* baddeleyite-type hafnia, Cu incorporated on the Hf sublattice, net spin moment: 1 μB for charge 0, 2 μB for charge -1, metastable defect configuration for charge 0: DFT-r2SCAN (remark: the same atoms are lower as another defect; may be a broken-symmetry spin state; the spin is unsure) mass-weighted displacement ΔQ between the charge states (0/-1) 2.18 amu^½ Å, largest displacement of an atom between the charge states (0/-1) 0.11 Å
* 4H-SiC (space group P63mc), interstitial H, net spin 0 μB at charge +1 and 1 μB at charge 0: DD-r2SCAN (remark: one charge is never the lowest (negative U)) mass-weighted displacement ΔQ between the charge states (+1/0) 1.69 amu^½ Å, largest displacement of an atom between the charge states (+1/0) 1.20 Å
* beta-silicon nitride (space group P6₃/m), Sb incorporated on the N sublattice, 3-fold Si-coordinated N site, mean distance 1.74 Å, total magnetic moment 0 μB for q = 0 and 1 μB for q = -1: HISS (remark: it has rearranged away from the named sites; one charge is never the lowest (negative U)) mass-weighted displacement ΔQ between the charge states (0/-1) 2.40 amu^½ Å, largest displacement of an atom between the charge states (0/-1) 0.26 Å
* α-quartz silicon dioxide, complex of S incorporated on the O sublattice and an O vacancy, net spin moment: 1 μB for charge -1, 0 μB for charge -2, metastable defect configuration for charge -2: HISS (remark: the same atoms are lower as another defect) mass-weighted displacement ΔQ between the charge states (-1/-2) 4.67 amu^½ Å, largest displacement of an atom between the charge states (-1/-2) 0.58 Å